r²SCAN predicts that Ag3 K1 Na2 P2 (space group R-3m) has an atomic volume of 23 Å^3/atom.